Simulation summary

We ran PBEsol+SOC on the (1 0 0) face of RbMnSe₂ [I4̄m2, #119] (5.9 Å film) and found that its surface energy per unit area is 0.46 J m⁻².

When the (1 1 0) face of Y₄NbN₅ [I4, #79] (15.8 Å film) is calculated with DFT-HSE06 (remark: doubtful: it includes the strain energy of another functional's geometry), the surface energy per unit area is 1.74 J m⁻².

We ran BEEF-vdW on the (0 0 1) face of Ta₂RuPt [C2/m, #12] (14.5 Å film) (remark: doubtful: it includes the strain energy of another functional's geometry) and found that its surface energy per unit area is 2.40 J m⁻².

When the (101̄0) face of CoO [P6₃mc, #186] (7.0 Å film) is calculated with DFT-r2SCAN (remark: not the ground state; doubtful: it includes the strain energy of another functional's geometry), the surface energy per unit area is -0.25 J m⁻².

We ran MEAM (force field) on the (1 0 0) face of Co₄Ni [C2/m, #12] (3.5 Å film) and found that its surface energy per unit area is 1.91 J m⁻².

We ran r2SCAN+SOC on the (1 1 0) face of Rh₄PtGa₅ [P4/mmm, #123] (8.3 Å film) (remark: doubtful: it includes the strain energy of another functional's geometry) and found that its surface energy per unit area is 1.38 J m⁻².

We ran DFT-r2SCAN on the (1 1 0) face of LaSc₂Ni [P4/mmm, #123] (11.4 Å film) and found that its surface energy per unit area is 1.01 J m⁻².

We ran DFT-PBEsol on the (1 1 0) face of TiVCrMn [P4mm, #99] (6.1 Å film) (remark: doubtful) and found that its surface energy per unit area is 3.00 J m⁻².

We ran DFT-r2SCAN on the (110) surface of MnPd3Ga2 [P4/mmm] (4.4 Å film) and found that its surface energy per unit area is 1.06 J m⁻².

When the (1 0 0) face of Nb₂Al₃ [C2/m, #12] (3.5 Å film) is calculated with DFT-PBEsol, the surface energy per unit area is 2.06 J m⁻².

When the (11-20) surface of Li2YO6I [R-3] (5.1 Å film) is calculated with SG4 (remark: doubtful: it includes the strain energy of another functional's geometry), the surface energy per unit area is 1.20 J m⁻².

When the (1 0 0) face of K₂MgH₄ [I4/mmm, #139] (10.0 Å film) is calculated with SevenNet-l3i5 (machine-learned potential), the surface energy per unit area is 0.34 J m⁻².